Computed values

## indium monoarsenide, point defect Cl_{As}, q = +2
HSE results
on-site force constant of Cl (in any direction): 1.3 eV/Å²

## cubic BAs (F-43m), Cl on As's site, neutral, 2 unpaired electrons
r²SCAN results
on-site force constant of Cl (softest direction): 3.5 eV/Å²
on-site force constant of Cl (intermediate direction): 8.0 eV/Å²
on-site force constant of Cl (stiffest direction): 10.7 eV/Å²

## zinc-blende boron monophosphide (F-43m), point defect Cl_{P}, q = +2
HSE results
remark: from a small supercell, whose images affect the defect strongly
on-site force constant of Cl (in any direction): 6.4 eV/Å²